DFT results

r2SCAN ΔSCF on r2SCAN+rVV10 geometries run on bare (100) face of TiN, N atom (in C2H6N; bonded to 2 C, and to Ti of the surface) of the adsorbed product of the step Hf(NMe2)4 → Hf(NMe2)3* + NMe2*, coverage = 0.86/nm2 (remark: its lab check passed, but had no case like this; the program warned about the relaxation's electronic state; the product may have lower forms) finished: initial-state component of the N 1s binding energy shift with respect to the substrate line = -0.26 eV